DFT results

crystal & system & method & remark & result \\
\hline
pristine (100) surface of TiN & tris(acetylacetonato)rhodium adsorbed, A = 1.78 nm² per cell & transition-state theory on optB88-vdW//r2SCAN+rVV10 & not checked against measurements; crowded by its periodic images; the adsorbed molecule has a nearly broken bond & Ea(molecular desorption, 250 °C) in the Arrhenius rate law 4.33 eV; common logarithm of k_des in s⁻¹ for the molecularly adsorbed species leaving intact at 150 °C -32.2; common logarithm of k_des in s⁻¹ for the molecularly adsorbed species leaving intact at 250 °C -22.3; common logarithm of k_des in s⁻¹ for the molecularly adsorbed species leaving intact at 350 °C -15.7; common logarithm of k_des in s⁻¹ for the molecularly adsorbed species leaving intact at 450 °C -10.9 \\
W (110), bare & triethylaluminium adsorbed on a full inhibitor layer of aniline (bound by aniline → C6H6N* + ½ H2; 2.7 per nm²), less one molecule per cell,, surface cell area 1.48 nm², p = 10 Pa & transition-state theory on r2SCAN+rVV10 & not checked against measurements; with estimated vibrations & log10(θ) at adsorption-desorption equilibrium for the intact molecule, 250 °C, reactions ignored 0.0 \\
bare Cu(111) & reaction [C6H6N]* + Ta(NMe2)5 → NMe2* + [C6H6N]Ta(NMe2)4 (Ta(NMe2)5 = pentakis(dimethylamido)tantalum) at a full inhibitor layer of aniline (bound by aniline → C6H6N* + ½ H2; 5.4 per nm²), less one molecule per cell,, 1.48 nm² cell, gas at 10 Pa & transition-state theory on rev-vdW-DF2//r2SCAN+rVV10 & not checked against measurements; a surface atom is drawn up, over an unknown barrier; an inhibitor lifts off the surface, over an unknown barrier; from a constrained structure, not a true saddle; the products lie above the transition state; with estimated vibrations & Arrhenius activation energy at 250 °C, relative to the adsorbed state 1.74 eV; log10 of the rate constant from the adsorbed state in s⁻¹ at 250 °C -2.6; log10 of the reactive sticking coefficient at 250 °C -17.9 \\
hydroxylated monoclinic HfO2(-111), with 2.3 terminal OH and 2.3 bridging OH per nm² & reaction O-[C3H9Si]* + HfCl4 → O-HfCl3* + [C3H9Si]Cl at a full inhibitor layer of (dimethylamino)trimethylsilane (bound by SiMe3(NMe2) + H* → SiC3H9* + C2H7N; 3.1 per nm²), 1.31 nm² cell & ωB97M-V//r2SCAN+rVV10 & not checked against measurements & reaction energy from the separated reactants to the separated products -0.57 eV \\
amorphous SiO₂ with 4.1 OH/nm² & reaction O-H* + Ir(MeCp)(chd) → O-Ir(chd)* + MeCpH (Ir(MeCp)(chd) = (1,3-cyclohexadiene)(methylcyclopentadienyl)iridium), A = 1.45 nm² per cell & rev-vdW-DF2//r2SCAN+rVV10 & not checked against measurements; one patch of a glass that a learned potential made; the slab has a lower form & ΔE, separated reactants → adsorbed products -0.41 eV; reaction energy from the separated reactants to the separated products 1.01 eV; desorption energy E_des of the gas-phase product 1.42 eV \\
Ru (0001), bare & reaction Ru(EtCp)2 → C14H17Ru* + H* (by C-H scission; Ru(EtCp)2 = bis(ethylcyclopentadienyl)ruthenium) at a full inhibitor layer of (diethylamino)trimethylsilane (bound by SiMe3(NEt2) → SiC7H18N* + ½ H2; 1.9 per nm²), less one molecule per cell,, surface cell area 1.57 nm², p = 10 Pa & transition-state theory on optB88-vdW//r2SCAN+rVV10 & not checked against measurements; an unconfirmed saddle; the inhibitors move aside, over an unknown barrier; with estimated vibrations & Arrhenius activation energy at 250 °C, relative to the adsorbed state 0.97 eV; log10 of the rate constant from the adsorbed state in s⁻¹ at 250 °C 3.7; log10 of the rate constant of the reverse reaction in s⁻¹ at 250 °C 7.3; log10 of the reactive sticking coefficient at 250 °C 0.0 \\